Calculated properties

According to PBEsol, Y2NiO4 [I4/mmm] (remark: doubtful) has a V/N of 11 Å³ per atom.
According to PBE, Co3FeS8 [R-3] (-2% isotropic strain within the (0001) plane) has a V/N of 13 Å³ per atom.
At the SevenNet-l3i5 (machine-learned potential) level, CuRh [P-6m2] shows a V/N of 13 Å³ per atom.
At the PBEsol level, Co7Nb4Ge6 [Im-3m] shows a V/N of 13 Å³ per atom.
According to PBEsol, Sn2Pb2RbCsO7 [P3] ([1-100] axis strained uniaxially by +1%) (remark: doubtful: the cells may differ in a second way, such as a distortion that only some of them made, so their differences needn't come from the stated change) has a V/N of 22 Å³ per atom.
At the MACE-MPA-0+D3(BJ) (machine-learned potential) level, ordered Mg0.25Zn0.75O [R3m] shows a V/N of 12 Å³ per atom.
At the PBEsol level, Mn2CrS3 [C2/m] shows a V/N of 13 Å³ per atom.
At the PBEsol level, MoLaKO4 [P4/nmm] shows a V/N of 14 Å³ per atom.
At the PET-OMat-S (machine-learned potential) level, CoNi3Al4 [P4/mmm] shows a V/N of 12 Å³ per atom.
According to SevenNet-0 (machine-learned potential), PtNi [R-3m] has a V/N of 14 Å³ per atom.
At the PBEsol level, AgLiO [F-43m] shows a V/N of 12 Å³ per atom.
At the PBE level, Al2RhRu [P4/mmm] ([110] axis strained uniaxially by -1%) shows a V/N of 13 Å³ per atom.